Computed values

formula	system	functional	remark	electric quadrupole interaction constant C_Q(⁶⁷Zn) [MHz]
amorphous InGaZnO4 with a low mass density of 5.53 g cm⁻³	Zn atom (bonded to 4 O at 1.96 to 2.06 Å), pristine, quenched model 6	r2SCAN with semicore states	such values missed their lab check; a learned potential made the glass	23.5